Calculated properties

When tetragonal TaWRu6 (space group P4/mmm) is calculated with r²SCAN+SOC, the volume is 14.3 Å³/atom. We ran r²SCAN+SOC on rhombohedral NbTa2C2 (space group R-3m) and found that its volume is 12.8 Å³/atom. When HfZr3V4Sn4 (space group Amm2) is calculated with PBEsol+DMFT, the largest lasting moment of a d shell in the paramagnet is 0.400 μB, the largest instantaneous moment of a d shell is 1.982 μB and the mass enhancement of the quasiparticles is 1.337. When rhombohedral BaRh2Sn (space group R-3m) (+1.5% uniaxial deformation along [0001]) is calculated with DFT (PBEsol), the lowest optical phonon at the zone centre (negative if imaginary) is 53.82 cm⁻¹. When NbRe4 (space group I4/mmm) is calculated with DFT (r2SCAN), the formation energy is 0.06 eV/atom. We ran DFT (r2SCAN) on monoclinic Sb2SO6 (space group C2/c) and found that its volume is 14.3 Å³/atom. When tetragonal TiCoAl5 (space group P4/mmm) is calculated with EAM (force field) (remark: doubtful: it relaxed to a cell whose proportions differ from the given one's by over 8%), the bulk modulus is 78 GPa. We ran DFT-LDA on monoclinic Na2Sc2SeTe3 (space group C2) and found that its calculated band gap is 1.72 eV.